crystal & space group & system & method & result & measured \\
\hline
Na2MgCl4 & Pbam & - & evGW0 & calculated band gap 8.65 eV & - \\
GaSbO4(100) surface & I41md & - & band alignment in G0W0 (on r²SCAN's bands) & G0W0 ionization potential 9.59 eV; G0W0 electron affinity of the most stable surface 6.08 eV & - \\
Ti5SbTe2(001) surface & I4/mcm & - & r²SCAN & specific surface energy 0.84 J/m2 & - \\
MnCN2 & R-3m & - & r²SCAN & average volume per atom 11.4 Å³ per atom & - \\
Nb2HSe4 & P-6m2 & - & r²SCAN & average volume per atom 20.4 Å³ per atom & - \\
Ba2PtHg(110) surface & Fm-3m & - & r²SCAN & specific surface energy 0.45 J/m2 & - \\
Ca5Y2Se8 & Immm & ion: Ca, by: vacancy & the learned potential PET-MAD (on structures that it relaxed and DFT didn't) & Ca vacancy migration barrier from a machine-learned potential 1.44 eV; MLIP migration energy for three-dimensional vacancy-mediated Ca diffusion 1.44 eV & - \\
TaAs2 & C2/m & - & r²SCAN+rVV10 & crystallographic density D_x 10.25 g cm⁻³; decomposition energy (negative if stable) -125 meV/atom; cohesive energy of the solid 5.36 eV per atom; D(E_F) 0.07 per eV per atom & density 10.34 g/cm³ (NbAs2 type, X-ray density, X-ray diffraction) \\
a hole in rutile SnO2 at strains of +1.1% and −3% & - & - & VASP (tuned hybrid, single points) & carrier self-trapping energy (E_st) 0.261 eV; hopping barrier 0.362 eV; optical depth of the trap 1.80 eV & - \\
K2MoO4 & Fddd & - & GGA-PBEsol & magnetic moment 0.00 μB per atom & - \\
Ta2Sb(001) surface & P4/nmm & - & r²SCAN & workfunction 4.53 eV & - \\
Lu2Os2I & P-6m2 & - & r²SCAN & formation energy per atom -0.55 eV per atom & - \\
Ti5SiSb2 & I4/mcm & - & r²SCAN & magnetic moment 0.00 μB per atom & - \\
V9Pt(01-15) surface & R-3m & - & GGA-PBE & specific surface energy 2.72 J/m2 & - \\
Ta6CN2 & P-31m & (20-21) surface & r²SCAN & specific surface energy 3.08 J/m2 & - \\
La2Tl & I4/mmm & - & GGA-PBE & magnetic moment 0.00 μB per atom & - \\
NaBiF6 & R-3 & - & r²SCAN+rVV10 & minimum VB1–VB2 splitting over states near the VBM 0.00 eV & - \\
Ba3Cd2Zn4O9 & Immm & - & r²SCAN & crystallographic density D_x 6.77 g cm⁻³; decomposition energy (negative if stable) 33 meV/atom; cohesive energy of the solid 4.14 eV per atom & - \\
CdBrCl & P3m1 & - & r²SCAN+rVV10 & formation energy per atom -1.23 eV per atom & - \\
TlBiBrCl5 & C2/m & - & r²SCAN & electronic contribution to the dielectric constant from r2SCAN 4.94 & - \\
B2 IrAl & Pm-3m & - & r²SCAN & magnetic moment 0.00 μB per atom & - \\
N,N,N′,N′-tetramethylsilanediamine at 200 °C & - & - & B3LYP-D3(BJ) saddle energies with OrbMol vibrations in transition-state theory & decimal logarithm of the selectivity in favour of oxide 7.32 & - \\
solid solution of 50 mol% GaP in GaAs, Be-doped at a level of 10^18.75 cm⁻³, after growth at 850 °C with anion share 0.5 & - & - & HSE (33% exact exchange) defect energies in mass action & log₁₀(p/cm⁻³) 18.75; decimal logarithm of the compensation charge density in cm⁻³ 14.39; dopant supersaturation -0.360 eV & - \\
GeMe2(SMe)(OMe), 200 °C & - & - & B3LYP-D3(BJ) saddle energies with OrbMol vibrations in transition-state theory & decimal logarithm of the selectivity in favour of oxide 1.14 & - \\
Cd2OCl2(0001) surface & P-3m1 & - & r²SCAN+rVV10 & ionization energy calculated with the slab's functional 7.91 eV; EA (slab functional) 6.14 eV & - \\
ThGeTe & I4/mmm & - & GGA-PBEsol & calculated band gap 0.00 eV & - \\
Ce2N2Te & C2/m & - & r²SCAN+rVV10 & crystallographic density D_x 7.11 g cm⁻³; decomposition energy (negative if stable) 49 meV/atom; cohesive energy of the solid 5.93 eV per atom & - \\
CdAl2Te4 & P3m1 & - & vdW-DF3-opt2 & crystallographic density D_x 5.08 g cm⁻³; decomposition energy (negative if stable) 93 meV/atom & CdAl2Te4 (tetragonal): density 5.1 g/cm³ \\
SmNiSb2(001) surface & P4/nmm & - & RPBE & dissociation barrier of adsorbed CO (RPBE) 2.26 eV; RPBE energy barrier for dissociative chemisorption of CO(g) 1.59 eV; RPBE dissociative adsorption energy of CO (adjacent fragments) 0.24 eV; E_TS for CO dissociation in RPBE 1.59 eV; DFT-RPBE adsorption energy E_ad of molecularly adsorbed CO -0.66 eV & - \\
Li2MgPt(111) surface & Fm-3m & a different cut & GGA-PBE & specific surface energy 0.81 J/m2 & - \\
InP, doped with 10^18 cm⁻³ Mg, grown at 1000 °C with anion share 0.6 & - & - & VASP (PBEsol with hybrid band edges) & log₁₀(p/cm⁻³) 17.88; acceptor energy level 0.0331 eV; log₁₀ solid solubility (cm⁻³) 19.61; dopant supersaturation -0.417 eV & - \\
ThAlGeSi & P-3m1 & - & r²SCAN & formation energy per atom -0.52 eV per atom & - \\